Q³ α-cristobalite SiO$_2$(101) surface (4.9 SiOH nm⁻²), band of the Hf-N stretch of N bonded to two C and Hf (mixed with the N-C stretch of CH2 bonded to C and N; the 2nd highest in wavenumber of 3 such; one mode per cell) at the reacting site after the step O-H* + Hf(NEtMe)4 → O-Hf(NEtMe)3* + HNEtMe, 1.6 nm² cell | rev-vdW-DF2 (remark: the product may have lower forms) | average length of the bonds undergoing the stretching vibration: 2.043 Å